Calculated properties

We ran PBE0-D3(BJ)//ωB97X-D3(BJ) on the gas-phase dissociative ionization e⁻ + SiHMe3 → SiMe3⁺ + H + 2 e⁻ (remark: not checked against measurements) and found that its thermochemical threshold at 0 K is 10.03 eV.
When gas-phase dissociative attachment (e + ZrCl3(NC4H8) → NC4H8 + ZrCl3⁻) (ligand: pyrrolidino) is calculated with ωB97M-V//ωB97X-D3(BJ) (remark: not checked against measurements; a ground state's spin is unsure), the thermochemical threshold at 0 K is 2.37 eV.
We ran CCSD(T)//ωB97X-D3(BJ) on the gas-phase dissociative electron attachment e⁻ + Hf(NMe2)2 → Hf(NMe2) + NMe2⁻ (remark: not checked against measurements) and found that its thermochemical threshold at 0 K is 3.55 eV.
When the gas-phase electron–SnH(NH2) collision process yielding the Sn(NH2)⁺ fragment ion, a neutral H atom and 2 free electrons is calculated with ωB97M-V//ωB97X-D3(BJ) (remark: not checked against measurements), the thermochemical threshold at 0 K is 9.28 eV.